Calculated properties

We ran HSE06 hybrid DFT on interstitial O atom in the vicinity of the a-HfO2/a-InGa3Zn2O8 interface (1.1 Å into the amorphous InGa3Zn2O8 from interface 1, bonded to 1 Hf + 1 O at charge +2, bonded to 1 Ga + 1 Hf + 1 In at charge -2) (remark: one site in one model; shallow levels aren't counted; includes a wider rearrangement of the stack) and found that its thermodynamically stable charge state with EF at the valence band maximum of amorphous InGa3Zn2O8 is 2 e and its equilibrium charge state at EF = EC in a-InGa3Zn2O8 is -2 e.
When Pca2₁ Hf0.5Zr0.5O2 with 6.25% Pr on cation sites, compensated by vacancies on 1.56% of O sites (stress-free, one quasi-random Hf15Zr15Pr2O63 cell, uniform polarization reversal with the polar and spacer layers swapping roles) is calculated with r2SCAN meta-GGA (remark: not checked against measurements), the energy of the switched state referenced to the as-built state, dopants staying on the same sites is 23.4 meV per formula unit and the ferroelectric polarization Ps along c, half of the total reversal 2P_s is 44.9 μC/cm².
When *SiF2I → *SiF2 + *I on the Co/Si-terminated CoSi2(110) facet is calculated with rev-vdW-DF2, the silicon-iodine distance in the activated complex (bond being broken) is 3.63 Å, the abs(ν_imag) at the TS, rigid slab is 28 cm-1, the Q_ads^TS (Bader, net) is -0.10 e and the ZPVE correction to the forward barrier height is -0.01 eV.
When an O atom (bonded to 3 Ga; 3.25 Å from the defect) at an O vacancy holding one H (charge -1; as H on metal; the missing O was bonded to 2 Ga and 1 Zn; nearest metals Ga at 1.9 Å, Zn at 2.1 Å, Ga at 2.6 Å, Zn at 3.0 Å and Zn at 3.1 Å) in amorphous gallium zinc oxide with an atomic Ga:Zn ratio of 1:1 is calculated with HSE06 on r2SCAN geometries (remark: such values missed their lab check; a learned potential made the glass; metals trap two of the electrons), the ¹⁷O quadrupole coupling constant (C_Q) is 5.19 MHz.
We ran transition-state theory on r2SCAN+rVV10 on the ligand transfer Cl* + Hhfac → hfac* + HCl, which hands hfac to a top Ga atom (originally bonded to 3 N and 2 Cl) on GaN(0001), with three Cl for every four top Ga atoms (1.05 nm² cell) (remark: this method missed its lab check on barriers; a higher saddle may lie on the way; a lower path may exist; the polar slab has an unscreened field) and found that its log10 k_ads→TS (s⁻¹) at 150 °C, adsorbed state as reactant is -1.5, its log10 k_ads→TS (s⁻¹) at 250 °C, adsorbed state as reactant is 1.0 and its log10 k_ads→TS (s⁻¹) at 350 °C, adsorbed state as reactant is 2.8.
We ran r2SCAN-D4//rev-vdW-DF2 on solid Os(C9H12)(acac)2 (C9H12 has SMILES C1=CC2CC=CC(C1)C2) (molecular crystal, space group P-1, 2 formula units per primitive cell, hypothetical packing copied from the Ru analogue) (remark: the same calculation in rev-vdW-DF2 missed its lab check on differences between like compounds; melting and decomposition are ignored; this method overstates metal-organics' vapor pressures, on average over tenfold) and found that its common logarithm of the equilibrium vapor pressure in Pa at 25 °C is -2.9, its common logarithm of the equilibrium vapor pressure in Pa at 125 °C is 2.3, its common logarithm of the equilibrium vapor pressure in Pa at 175 °C is 4.0, its common logarithm of the equilibrium vapor pressure in Pa at 225 °C is 5.3 and its temperature for a sublimation pressure of 1 Torr is 394 K.
When the (111) surface of BeTe (space group F-43m) (19.6 Å slab, with a stepped cut in a cell of 8.01 × 8.01 Å at 60°, on one of the slab's two faces, for the Te atom 0.06 Å below the outermost atom) is calculated with r2SCAN meta-GGA (remark: may depend on the slab's thickness), the QTAIM atomic charge is -1.51 e and the nearest Te–Be separation is 2.324 Å.
We ran r2SCAN molecular dynamics on the recoil ejection of Al from the surface of reconstructed a-Al2O3 surface with F (kick along the outward normal to the Al atom, which has 3 Al-O and 1 Al-F bonds to the surface and lies 2.74 Å below the highest atom, 1.11 nm² cell at 0 K, one trajectory after a recoil of 20.64 eV) (remark: a learned potential made the glass) and found that its kinetic energy of the aluminum atom's motion normal to the surface at 4.5 fs into the trajectory is 19.08 eV, its kinetic energy of the aluminum atom's motion normal to the surface at 9.26 fs into the trajectory is 16.36 eV, its kinetic energy of the aluminum atom's motion normal to the surface at 13.56 fs into the trajectory is 13.69 eV, its kinetic energy of the aluminum atom's motion normal to the surface at 19.34 fs into the trajectory is 10.23 eV, its kinetic energy of the aluminum atom's motion normal to the surface at 26.11 fs into the trajectory is 7.48 eV and its kinetic energy of the aluminum atom's motion normal to the surface at 32.48 fs into the trajectory is 6.31 eV.
When a C atom (in C3H7O; bonded to H, O and 2 C) of reacted iPrOH (split into C3H7O (on Ti) and H (on Ti)) on bare Ti(0001) surface (coverage 0.84 per nm²) is calculated with r2SCAN ΔSCF on r2SCAN+rVV10 geometries (remark: its lab check passed, but had no case like this; other products may be lower), the C 1s core-level binding energy (CLBE, Fermi-level reference, aligned to one measured peak) is 286.78 eV.
We ran r2SCAN meta-GGA on Ge on Y's site next to Zr on Y's site in cubic Y2O3 (space group Ia-3) (in its lowest form at each charge) (remark: not checked against measurements) and found that its minimum eigenvalue of the elastic dipole tensor P(q = -2), electron chemical potential at the VBM (positive for a defect that expands the host) is -1.9 eV, its intermediate principal component of the defect elastic dipole in charge state -2, Fermi energy at the valence-band maximum, positive for a defect that expands the host is 7.4 eV and its highest elastic dipole principal value for the defect with charge -2, Fermi level at the top of the valence band (expansion positive) is 8.8 eV.
We ran PBEsol + transition-state theory with r2SCAN vibrations on the Si monovacancy on the Si termination of ThSi2-type LaSi2(101) (top atoms shifted to the lowest form found in the cut's own cell) (remark: the same calculation in r2SCAN missed its lab check on pure metals' adatoms; a lower path may exist; this form of the face wouldn't be stable in equilibrium) and found that its lg D_defect (D in cm²/s, 300 °C, ⊥ [010]) is -15.8, its log10 of the mass-transfer surface diffusivity δs·Ds in cm^3/s across [010] at 100 °C, stoichiometric composition is -35.3, its log10 of the mass-transfer surface diffusivity δs·Ds in cm^3/s across [010] at 300 °C, stoichiometric composition is -26.4 and its log10 of the mass-transfer surface diffusivity δs·Ds in cm^3/s across [010] at 400 °C, stoichiometric composition is -24.0.
We ran r2SCAN-D4/SMD//B3LYP-D4 on the reaction of Si(OH)2F-OH with HF and H3PO4 in water that cleaves its Si-O bond (3 further explicit waters, etchant at 1 mol/L, its parts already together, associative path) (remark: this method missed its lab check; the change with temperature is unreliable) and found that its log10 of the Eyring rate constant per bond (s⁻¹) at 80 °C and 1 M preassociated etchant is 6.3 and its log10 of the Eyring rate constant per bond (s⁻¹) at 160 °C and 1 M preassociated etchant is 5.5.
When *CH3F → *CH3 + *F on the Si/Ti-terminated Ti5Si3(0001) facet is calculated with harmonic transition-state theory on optB88-vdW//rev-vdW-DF2 (remark: the same calculation in rev-vdW-DF2 missed its lab check on barriers; the program warned about an electronic state), the base-10 logarithm of the forward reaction rate constant in s⁻¹ at 200 °C is 9.4, the base-10 logarithm of the forward reaction rate constant in s⁻¹ at 300 °C is 10.1, the base-10 logarithm of the forward reaction rate constant in s⁻¹ at 400 °C is 10.6, the lg(k_rev/s⁻¹) at 300 °C, site-normalised, unit coverages is -22.6 and the log10 of the reactive sticking coefficient at 300 °C is -0.3.
We ran CCSD(T)//ωB97X-D3(BJ) on the gas-phase dissociation AlMe2(OSiMe3) → AlMe2 + OSiMe3 (remark: not checked against measurements) and found that its energy required to break the bond at T = 0 K is 6.00 eV.
We ran binary-encounter-Bethe (BEB) theory on G0W0 levels//ωB97X-D3(BJ) on gaseous AsMe (name: methylarsenic) (remark: not checked against measurements) and found that its electron-impact total ionization cross section (TICS) at 70 eV is 7.61 Å², its electron-impact total ionization cross section (TICS) at 100 eV is 7.06 Å², its electron-impact total ionization cross section (TICS) at 200 eV is 5.23 Å², its electron-impact total ionization cross section (TICS) at 500 eV is 2.91 Å² and its electron-impact total ionization cross section (TICS) at 1000 eV is 1.73 Å².
When a vacancy of O next to a vacancy of Si in α-quartz SiO2 (space group P3221) (in its lowest form at each charge) is calculated with DD-r2SCAN (remark: depends on the cell's size; not checked against measurements), the relaxation volume in charge state -2 with the Fermi level at the valence band maximum is -77.0 Å^3, the relaxation volume (charge state -2, electron reservoir at the CBM) is -118.4 Å^3, the change in formation energy per unit tensile biaxial strain in the (001) plane for charge state -2 with the Fermi level at the valence band maximum is 340 meV/%, the lowest slope of formation energy vs. tensile strain among defect orientations, uniaxial stress along [100], charge -2, Fermi level at the valence band maximum is -24 meV/% and the max. dE_f/dε over orientations (uniaxial stress ∥ [100], tensile ε > 0, q = -2, EF = E_VBM) is 388 meV/%.
We ran HSE06 on r2SCAN geometries on a Zn atom (bonded to 4 O at 1.98 to 2.02 Å) (the higher in coupling of 2 such) in amorphous indium zinc oxide with an atomic In:Zn ratio of 1:5 (defect-free, quenched sample 5) (remark: such values missed their lab check; a learned potential made the glass) and found that its ⁶⁷Zn quadrupole coupling C_Q (eQV_zz/h) is 18.7 MHz.
When antipolar orthorhombic (Pbca) ZrO2 with Al on 12.5% of the cation sites and compensating vacancies on 3.12% of the O sites, the dopants filling adjacent cation planes in turn normal to the polar phase's c axis (stress-free, Zr28Al4O62 cell) is calculated with r2SCAN meta-GGA (remark: not checked against measurements), the calculated band gap Eg (counting any defect levels) is 4.12 eV.
When Zn2SnO4 (P4122) with Ti replacing 12.5% of the Zn atoms, i.e. 3.1×10²¹ Ti atoms per cm³ (periodic array of neutral dopants, site beside 6 O, at the undoped r2SCAN lattice, no spin-orbit coupling) is calculated with TASK on r2SCAN geometries (remark: not checked against measurements; dopant states pin the Fermi level, so the carrier count is an estimate; the valence band edge is ill-defined), the minority-spin VB edge shift (doped − undoped), lowest split level is -0.126 eV, the lowest Ev sublevel spectral weight (minority spin) is 46 %, the ΔE_VBM (doped − undoped, 2nd-lowest sublevel, minority spin) is 0.021 eV and the spectral weight of the next-to-lowest minority-spin level formed by the splitting of the top of the valence band is 27 %.
We ran r2SCAN meta-GGA on an O atom (bonded to 3 In and 1 Ga; 3.01 Å from the defect) at two interstitial H from a split H2 (charge 0; as one H on metal and a hydroxyl; the metals nearest to either H are In at 1.7 Å, Ga at 2.5 Å, In at 2.7 Å, In at 2.8 Å and In at 3.0 Å) in amorphous In-Ga oxide (In:Ga = 2:1) (remark: such values missed their lab check; a learned potential made the glass) and found that its ¹⁷O quadrupole coupling constant (C_Q) is 2.34 MHz and its quadrupolar asymmetry parameter ηQ is 0.18.
We ran PBE0-D3(BJ)//ωB97X-D3(BJ) on the reactant complex of the gas-phase oxidative addition MoHCp(CO)2 + CH3OH → MoH2(CH3O)Cp(CO)2 (singlet) (remark: not checked against measurements) and found that its enthalpy minus the summed enthalpies of the isolated reactants, all at 298 K is -91.2 kJ/mol.
We ran B3LYP-D4/C-PCM on the third transition state in the aqueous cleavage of the Si-O bond of SiF3-OGa(OH)2(H2O) (a cluster model of a silicate of Ga) by HF with H3O⁺ (3 further explicit waters, etchant at 1 mol/L, its parts already together, associative path; at this point: Si-O forms and H transfer) and found that its Si–O_LG distance (LG: leaving group) is 1.729 Å, its absolute value of the imaginary frequency is 87 cm-1, its interatomic distance r(Si-O) for the developing bond is 2.968 Å and its bond angle between the attacking and departing groups is 71 degrees.
We ran DD-RSH-CAM on As on O's site in B-Nb2O5 (space group C2/c) (on the 8f site with 2 Nb neighbours at a mean 1.94 Å) (remark: this charge state isn't settled) and found that its As–O nearest-neighbour bond length for charge +7 is 1.78 Å and its As dopant offset from the lattice site at q = +7 is 2.15 Å.
We ran HISS + one-dimensional multiphonon theory with HSE06 coupling on a substitutional chlorine atom in carbon (space group Fd-3m) (net spin 1 μB at charge +2 and 2 μB at charge +1) (remark: the spin is unsure; the carrier changes its orbital on the way; such values missed their lab check badly, and real capture can be far faster) and found that its hole capture cross section by direct multiphonon emission at 300 K for the defect in charge state +1 is 6.8e-23 cm².
We ran r2SCAN meta-GGA on a substitutional gold atom next to an interstitial oxygen atom in c-silicon (net spin 0 μB at charge +1 and 1 μB at charge 0) (remark: this method missed its lab check) and found that its (+/0) donor level above the valence band is 0.14 eV and its donor ionization energy (+/0) is 0.64 eV.
We ran ωB97X-D3(BJ) on the gas-phase protolysis ScCl3 + HBr → ScBrCl2 + HCl and found that its entropy change of the reaction at 298 K and 1 bar is 6.9 J/(mol K) and its reaction zero-point energy change ΔE_ZPE is 1.0 kJ/mol.
When the etch step (*N)2GeF2 + HF(g) + H2O(g) → (*N)GeF3···*NH + H2O(g) (HF adding across the Ge-N back bond, with H2O as the proton's relay; once the site has reacted with 1 HF; Ge in place of the reacting Si atom; the site also has a dative bond to *NH2) on (0001) surface of β-Si3N4 terminated by NH2 (6.0 nm⁻²) and NH (6.0 nm⁻²) (1.50 nm² cell) is calculated with rev-vdW-DF2//r2SCAN+rVV10 (remark: r2SCAN+rVV10 missed its lab check on barriers; a higher saddle may lie on the way), the activation barrier relative to the adsorbed reactants is 0.98 eV.
We ran r2SCAN meta-GGA on an In atom (neighbours O at 2.17, 2.17, 2.17, 2.21, 2.22 and 2.35 Å; nearest metal Zn at 2.94 Å; 4.78 Å from the defect) at an O vacancy holding one H (charge 0; as H on metal; the missing O was bonded to 1 In, 1 Ga and 2 Zn; nearest metals Zn at 1.8 Å, Ga at 1.9 Å, Zn at 2.1 Å, In at 2.6 Å and Zn at 3.3 Å) in amorphous 4:2:3 indium-gallium-zinc oxide (remark: not checked against measurements; a learned potential made the glass; it may ionize in a larger cell; this method's Ga and In couplings were 30 to 70% too small in two measured radicals; the isotropic part lacks core polarization; this form is never the stable one in HSE06) and found that its Fermi contact term for ¹¹⁵In is 246 MHz, its weakest principal hyperfine coupling to the indium-115 nucleus is 243 MHz, its ¹¹⁵In hyperfine coupling tensor principal component (intermediate in magnitude) is 244 MHz and its ¹¹⁵In hyperfine interaction along the principal axis of strongest coupling is 250 MHz.
When randomly placed Mo atoms on W sites in tungsten (space group Im-3m) (25.0 per 100 lattice sites, atoms at rest, averaged over directions) is calculated with PBEsol + Kubo-Greenwood (remark: the extrapolation to zero broadening is over 20% unsure; spin-orbit coupling, which is left out, would probably raise it), the residual resistivity ρ0 is 1.2 uOhm cm and the residual electrical resistivity normalized by defect concentration is 0.048 μΩ cm per % of sites.
We ran rev-vdW-DF2 on an ordered monolayer of C6H6O (R-OH → RO* + H*, R = phenyl, H* on a surface anion) on rutile GeO2, clean (110) surface (remark: not checked against measurements; sensitive to the slab's thickness; a small difference, which magnifies errors) and found that its ΔE per added molecule (2.80 → 3.74 molecules/nm², ΔE < 0 favorable) is -0.8 eV.
When a magnesium atom occupying a silicon lattice site next to a scandium atom occupying a silicon lattice site in 4H-silicon carbide (4H polytype, charge -1, spin 1, on the hexagonal site of Si and the quasi-cubic site of Si, about C1 symmetry, nucleus: Si with 4 C at 1.81 to 1.89 Å, 1.81 Å from the atom with the most spin) is calculated with r2SCAN on HSE06 geometries (remark: the ground state is unsure; the isotropic part lacks core polarization), the A_iso(²⁹Si) is 12.8 MHz and the axial spin-dipolar term b of the ²⁹Si A-tensor (A∥ = a_iso + 2b) is 0.25 MHz.
When gaseous FeI(CO)4 (name: tetracarbonyliodoiron) is calculated with binary-encounter-Bethe (BEB) theory on Hartree-Fock orbitals with an ωB97M-V threshold (remark: not checked against measurements), the electron-impact total ionization cross section (TICS) at 10 eV is 0.385 Å².